Simulation summary

SevenNet-0 (machine-learned potential) gives TaRuCoZn (F-43m) a frequency of the lowest Γ-point optical mode (negative values denote imaginary frequencies) of 90.67 cm⁻¹.
PET-MAD-S 1.6 (machine-learned potential) predicts that V7Ru5 (Cmmm) has a frequency of the lowest Γ-point optical mode (negative values denote imaginary frequencies) of 119.5 cm⁻¹.
PET-OMAD-S (machine-learned potential) predicts that hexagonal MgV4GaC2 (P-6m2) has a frequency of the lowest Γ-point optical mode (negative values denote imaginary frequencies) of 87.48 cm⁻¹.
GGA-PBEsol gives monoclinic Ta3WMo (C2/m) a frequency of the lowest Γ-point optical mode (negative values denote imaginary frequencies) of 115.3 cm⁻¹.